First-principles data

Al3As5BGa (space group Imm2) / SevenNet-0 (machine-learned potential) / formation energy: -0.27 eV/atom
half-Heusler AlLiSi / DFT (r2SCAN) / formation energy: -0.27 eV/atom
ordered BiAl0.5Ga0.5O3 (space group Cm) / DFT (r2SCAN) / formation energy: -1.97 eV/atom
ZnBiTe (space group Pmn21) / DFT (r2SCAN) / formation energy: -0.05 eV/atom
ordered Sc2As0.5Sb0.5Bi (space group P2/m) / TM (remark: doubtful: it includes the strain energy of another functional's geometry) / formation energy: -0.93 eV/atom
BaV2P2 (space group I4/mmm) / AM05 / formation energy: -0.89 eV/atom
In2La3Zn (space group P4/mmm) / DFT-LDA / formation energy: -0.45 eV/atom
ordered Hf0.5Zr0.5Mg5 (space group C2/m) / DFT (PBEsol) / formation energy: 0.08 eV/atom
Ti3RhCo2 (space group P4/mmm) / DFT (PBEsol) / formation energy: -0.52 eV/atom
AlGa2Sr2 (space group Immm) / optB86b-vdW (remark: doubtful: it includes the strain energy of another functional's geometry) / formation energy: -0.38 eV/atom
Ba2MgMoO6 (space group Fm-3m) / DFT (PBEsol) / formation energy: -2.79 eV/atom
AsBa3Br2SbSr (space group Pm) / DFT (r2SCAN) / formation energy: -1.86 eV/atom
tantalum digermanide (TaGe2) (space group I4/mmm) / optB88-vdW / formation energy: -0.02 eV/atom
CoIn4 (space group I4/mmm) / hybrid DFT (HSE06) (remark: doubtful: a missing or small moment may come from starting with too little spin, or none) / formation energy: 0.21 eV/atom
Fe2Zn2OSe3 (space group C222) / DFT (r2SCAN) / formation energy: -0.66 eV/atom
Al2AsBP2 (space group I-4m2) / DFT (PBEsol) / formation energy: -0.22 eV/atom
C2PTi3 (space group P63/mmc) / PET-MAD-S 1.6 (machine-learned potential) / formation energy: -1.17 eV/atom
CoPtRh2 (space group I-4m2) / DFT (PBEsol) / formation energy: 0.00 eV/atom
AuLaO3 (space group R-3c) / hybrid DFT (HSE06) / formation energy: -1.50 eV/atom
GeIrTi (space group P-6m2) / DFT (PBEsol) / formation energy: -0.75 eV/atom
ordered K1.5Na0.5Se (space group P-4m2) / hybrid DFT (HSE06) / formation energy: -1.16 eV/atom
Hf2AlO (space group P63/mmc) / DFT (r2SCAN) / formation energy: -1.42 eV/atom
C4HfTa3 (space group Cmmm) / r2SCAN+D3(BJ) / formation energy: -0.88 eV/atom
CaRa3Se3Sr2Te3 (space group Cm) / N12 (remark: doubtful: it includes the strain energy of another functional's geometry) / formation energy: -1.61 eV/atom